Computed values

Task: estimate the PBEsol result for CoGe3 (space group P42/mnm).
Answer: DOS near E_F (about ±0.4 eV) 0.526 states/eV per atom

Q: What does PET-OMat-S (machine-learned potential) give for Ir2B3C (space group Pmn2_1)?
A: The enthalpy of formation is 0.13 eV atom⁻¹.